Calculated properties

With PW91, we obtain for MnP-type FeP (space group Pnma) (+1.12% shear strain between [010] and [001]) (remark: doubtful) a density of states within about 0.2 eV of the Fermi level of 0.282 states/eV per atom.